LDA run on Na2SrPbCl6 in R3, neutral H interstitial, 40-atom cell, from the pure elements (remark: doubtful: it includes the strain energy of another functional's geometry) finished: defect formation enthalpy ΔHf = 2.45 eV
r2SCAN+SOC run on ZnLaSi in P63/mmc, neutral lanthanum monovacancy, 24-atom cell, from the pure elements finished: defect formation enthalpy ΔHf = 4.15 eV
r²SCAN run on ZnNi4 in R-3m, neutral nickel monovacancy (next to 12 Ni), 35-atom cell, Ni-rich (remark: doubtful) finished: defect formation enthalpy ΔHf = 1.63 eV
PBEsol run on SnGe3O8 in C2/m, neutral oxygen monovacancy (site 2 of 3), 36-atom cell, from the pure elements finished: defect formation enthalpy ΔHf = 3.80 eV
PBEsol run on RhIrSrO6 in P312, neutral native strontium interstitial, 27-atom cell, from the pure elements (remark: doubtful) finished: defect formation enthalpy ΔHf = -2.71 eV
PBEsol run on WNbGeSi3 in P4mm, neutral tungsten antisite on the niobium site, 24-atom cell, from the pure elements finished: defect formation enthalpy ΔHf = 0.62 eV
r²SCAN run on Ti5GeSi2 in Ama2, neutral Si interstitial, 32-atom cell, from the pure elements finished: defect formation enthalpy ΔHf = -0.22 eV
HSE06 run on Zn2Cd4S3Te3 in P1, neutral sulfur monovacancy (next to 3 Cd and 1 Zn), 24-atom cell, from the pure elements (remark: doubtful: it includes the strain energy of another functional's geometry) finished: defect formation enthalpy ΔHf = 3.16 eV
HSE06 run on Mo2SSe2Te in P3m1, neutral sulfur monovacancy, 24-atom cell, from the pure elements (remark: doubtful: it includes the strain energy of another functional's geometry) finished: defect formation enthalpy ΔHf = 3.51 eV
r2SCAN+D3(BJ) run on In8P6AsSb in Pm, neutral Sb-on-In antisite (site 3 of 8), 32-atom cell, from the pure elements finished: defect formation enthalpy ΔHf = 1.97 eV
PET-OMat-S (machine-learned potential) run on Pt6HfY in P4/mmm, neutral yttrium monovacancy, 32-atom cell, from the pure elements finished: defect formation enthalpy ΔHf = 5.03 eV
r²SCAN run on Rb2O in R-3m, neutral rubidium monovacancy (site 2 of 2), 24-atom cell, Rb-rich (remark: doubtful: it includes the strain energy of another functional's geometry) finished: defect formation enthalpy ΔHf = 2.07 eV